Calculated properties

zinc-blende AlP (space group F-43m), Ta on Al's site, charge +2, no free-carrier scattering, 1e20 defects/cm³
functional: r²SCAN + T-matrix and Boltzmann transport
remark: this method missed its lab check on dopants that give free carriers
average defect scattering rate of 1 THz phonons from mass contrast alone: 1.6 ns⁻¹
average defect scattering rate of 1.5 THz phonons from mass contrast alone: 17 ns⁻¹
average defect scattering rate of 2 THz phonons from mass contrast alone: 240 ns⁻¹
average defect scattering rate of 3 THz phonons from mass contrast alone: 120 ns⁻¹
average defect scattering rate of 4 THz phonons from mass contrast alone: 68 ns⁻¹
average defect scattering rate of 6 THz phonons from mass contrast alone: 67 ns⁻¹